{"compound": "Fe4Ru3Ga", "space_group": "#166", "method": "r2SCAN", "largest site-resolved magnetic moment [μB]": 3.02, "volume magnetization μ0M [T]": 1.50, "absolute value of the spin polarization at EF [%]": 0.00, "FM stabilisation energy against the most favourable competing order [meV per magnetic atom]": 31.2}
{"compound": "Mn3Ag", "space_group": "Cmcm", "method": "r2SCAN", "D_calc [g/cm³]": 7.16, "energy of cohesion [eV per atom]": 3.06, "D(EF) [per eV per atom]": 0.58}
{"compound": "Mg4Mn3Ga3", "space_group": "#63", "method": "r2SCAN", "D_calc [g/cm³]": 4.45, "energy relative to competing phases [meV atom⁻¹]": -2, "energy of cohesion [eV per atom]": 2.67, "D(EF) [per eV per atom]": 0.47}
{"compound": "Ag2IrWO6", "space_group": "R3", "method": "r2SCAN", "ΔHf [eV per atom]": -1.14}
{"compound": "VSnAs2", "space_group": "#4", "method": "r2SCAN+rVV10", "D_calc [g/cm³]": 6.43, "energy relative to competing phases [meV atom⁻¹]": 67, "energy of cohesion [eV per atom]": 3.95, "D(EF) [per eV per atom]": 0.32}
{"compound": "Cr3BC", "space_group": "#63", "method": "r2SCAN", "B0 [GPa]": 212}
{"compound": "MgCN2", "space_group": "#166", "method": "the RPA on the volume (on r2SCAN's orbitals)", "V0 (RPA) [Å3/atom]": 10.87}
{"compound": "RuRe2O6(001) slab", "space_group": "#136", "method": "r2SCAN", "work function Φ [eV]": 4.18}